First-principles data

Formula	Space group	Case	Functional	Remark	Result
AuAl intermetallic	Pnma	iron substitutional on gold, x_Fe = 12.5%	PBEsol	-	electronic DOS in a window of about ±0.4 eV centered on the Fermi energy 0.312 states/eV per atom; degree of spin polarisation around EF -14.41 %; largest atomic spin magnetic moment 1.330 μB
Cr3Ni intermetallic	Pm-3n	platinum substitutional on nickel, 1/8 substitution	MS0	-	electronic DOS in a window of about ±0.4 eV centered on the Fermi energy 1.319 states/eV per atom
TiO	P-62m	Ir substituting for Ti (6-fold site), 1 in 18	LDA	-	electronic DOS in a window of about ±0.4 eV centered on the Fermi energy 0.242 states/eV per atom
Sr2CuO3	Immm	H substituting for O (next to 2 Cu), 3.7% H	HISS	-	electronic DOS in a window of about ±0.4 eV centered on the Fermi energy 0.081 states/eV per atom
hafnium niobium carbide Hf2NbC3	P-3m1	tantalum substitutional on hafnium, 1/8 substitution	HSE12s	-	electronic DOS in a window of about ±0.4 eV centered on the Fermi energy 0.200 states/eV per atom
MnAl intermetallic	Pm-3m	chromium substitutional on aluminum, 1/16 substitution	r2SCAN	doubtful	electronic DOS in a window of about ±0.4 eV centered on the Fermi energy 0.555 states/eV per atom; degree of spin polarisation around EF -38.28 %; total magnetic moment per cell 48.79 μB; largest atomic spin magnetic moment 3.413 μB
TaNiAgAl intermetallic	F-43m	gold substitutional on nickel, 1/8 substitution	MS2	-	electronic DOS in a window of about ±0.4 eV centered on the Fermi energy 0.516 states/eV per atom
barium copper silicide BaCuSi	P213	cesium substitutional on barium, 1/8 substitution	r²SCAN+D3(BJ)-ATM	-	electronic DOS in a window of about ±0.4 eV centered on the Fermi energy 0.522 states/eV per atom
Zr2HfC2N	P3m1	neutral carbon vacancy (next to 3 Hf and 3 Zr), periodic cell with 24 atoms	r2SCAN	-	electronic DOS in a window of about ±0.4 eV centered on the Fermi energy 0.223 states/eV per atom
D022 Pd3Ta	I4/mmm	rhodium substitutional on tantalum, 1/9 substitution	MS1	-	electronic DOS in a window of about ±0.4 eV centered on the Fermi energy 0.440 states/eV per atom
Ta2W2SSe7	Pm	neutral Se vacancy (site 7 of 7), 24-atom cell	HSE06	-	electronic DOS in a window of about ±0.4 eV centered on the Fermi energy 0.302 states/eV per atom
Hf2Te3Se3	Pm	-	rVV10	doubtful	electronic DOS in a window of about ±0.4 eV centered on the Fermi energy 0.253 states/eV per atom
scandium rhodium arsenide ScRh6As4	P-6m2	neutral rhodium vacancy (11-fold site), periodic cell with 33 atoms	rev-vdW-DF2	-	electronic DOS in a window of about ±0.4 eV centered on the Fermi energy 0.532 states/eV per atom
La2Rh4AuAs3	P-4m2	neutral La-on-Rh antisite (site 2 of 3), 30-atom cell	PBEsol	doubtful: the average over energy may be far from the value at the Fermi level itself, and can even change the other way	electronic DOS in a window of about ±0.4 eV centered on the Fermi energy 0.516 states/eV per atom
TaRhCu2	I-4m2	neutral Cu vacancy (site 2 of 2), 36-atom cell	r²SCAN+SOC	-	electronic DOS in a window of about ±0.4 eV centered on the Fermi energy 0.519 states/eV per atom
NiCuAl2 intermetallic	Cm	-	HSE03	-	electronic DOS in a window of about ±0.4 eV centered on the Fermi energy 0.374 states/eV per atom
Ba2Ir3AgSn4 intermetallic	C222	lead substitutional on tin (site 1 of 3), 1/12 substitution	OFR2	-	electronic DOS in a window of about ±0.4 eV centered on the Fermi energy 0.682 states/eV per atom
Ta3WMo4	P4/mmm	neutral Ta vacancy (site 1 of 2), 32-atom cell	PBEsol	-	electronic DOS in a window of about ±0.4 eV centered on the Fermi energy 0.670 states/eV per atom
calcium titanium oxide CaTi2O4	Cmcm	sodium substitutional on titanium, x_Na = 12.5%	HSE06	-	electronic DOS in a window of about ±0.4 eV centered on the Fermi energy 0.072 states/eV per atom
Sc3Co2Al4 intermetallic	P-6	neutral aluminum-on-scandium antisite, periodic cell with 27 atoms	LDA (VWN)	-	electronic DOS in a window of about ±0.4 eV centered on the Fermi energy 0.619 states/eV per atom; degree of spin polarisation around EF -3.41 %; total magnetic moment per cell 0.684 μB; largest atomic spin magnetic moment 0.229 μB
ZrHfCS	P-6m2	germanium substitutional on carbon, 1/8 substitution	SOGGA	-	electronic DOS in a window of about ±0.4 eV centered on the Fermi energy 0.236 states/eV per atom
NiAgCu2In2 intermetallic	P3m1	cadmium substitutional on silver, 1/6 substitution	r²SCAN+SOC	-	electronic DOS in a window of about ±0.4 eV centered on the Fermi energy 0.323 states/eV per atom
TaHf2SSe5	P3m1	neutral sulfur-on-selenium antisite (site 5 of 5), periodic cell with 36 atoms	HSE06+D3(BJ)	-	electronic DOS in a window of about ±0.4 eV centered on the Fermi energy 0.215 states/eV per atom
V6IrNi intermetallic	Pm-3	cobalt substitutional on iridium, 1/4 substitution	r2SCAN	-	electronic DOS in a window of about ±0.4 eV centered on the Fermi energy 1.004 states/eV per atom